Simulation summary

When MgBe3Cd2Se6 (P1) is calculated with r2SCAN, the enthalpy of formation is -0.91 eV atom⁻¹.
When BaPbCl4 (P4/mmm) is calculated with r2SCAN, the enthalpy of formation is -2.14 eV atom⁻¹.
When Fe9AlGa2 (Immm) is calculated with LDA (remark: doubtful: it includes the strain energy of another functional's geometry), the enthalpy of formation is -0.16 eV atom⁻¹.
We ran optB88-vdW on V2Fe3Pt3 (C222) (remark: doubtful: it includes the strain energy of another functional's geometry) and found that its enthalpy of formation is -0.33 eV atom⁻¹.
We ran optB86b-vdW on Sr2ZnPAs (Cmc2_1) (remark: doubtful: it includes the strain energy of another functional's geometry) and found that its enthalpy of formation is -1.01 eV atom⁻¹.
We ran r²SCAN+D3(BJ) on Ca4AgCuN2 (Amm2) and found that its enthalpy of formation is -0.66 eV atom⁻¹.
We ran r2SCAN on YPd3Au4 (Immm) and found that its enthalpy of formation is -0.50 eV atom⁻¹.
When CrNi4 (I4/m) is calculated with SevenNet-0 (machine-learned potential), the enthalpy of formation is -0.07 eV atom⁻¹.
When BaSr2AlO (P4/mmm) is calculated with r²SCAN+rVV10, the enthalpy of formation is -1.27 eV atom⁻¹.
We ran HSE06 on Sc4VFe3O12 (P-1) (remark: doubtful: it includes the strain energy of another functional's geometry) and found that its enthalpy of formation is -2.77 eV atom⁻¹.
When a 2D sheet of Te2Se (R3m) (1L) is calculated with LDA, the enthalpy of formation is 0.11 eV atom⁻¹.
We ran mBEEF on TiAg2F8 (P-3m1) and found that its enthalpy of formation is -2.31 eV atom⁻¹.
When NaRhS2 (P-3m1) is calculated with r2SCAN, the enthalpy of formation is -0.96 eV atom⁻¹.
When Ag2AlF5 (Immm) is calculated with HSE06, the enthalpy of formation is -2.45 eV atom⁻¹.
When YPt4Ge (Pmma) is calculated with HSE06 (remark: doubtful: it includes the strain energy of another functional's geometry), the enthalpy of formation is -0.91 eV atom⁻¹.
We ran PET-OMat-S (machine-learned potential) on Fe2PdMn2Co4 (C2/m) and found that its enthalpy of formation is 0.05 eV atom⁻¹.